DFT results

SrAg2Te2 in I4/mmm by DFT (PBEsol) (remark: without LO-TO splitting) → highest Γ-point phonon frequency 133 cm^-1